First-principles data

formula; system; functional; ⁶⁹Ga nuclear quadrupole coupling eQV_zz/h [MHz]; integrated spin magnetization in the atom's Voronoi volume [electrons]
GaN; (Fe_{Ga} + Liᵢ) complex, charge +1, spin 5/2, about Cs symmetry, nucleus: Ga with 4 N at 1.94 to 1.95 Å, 3.19 Å from the atom with the most spin, mean of 2 alike, the higher in isotropic coupling's size of 2 such; r2SCAN on HSE06 geometries; -2.90; 0.011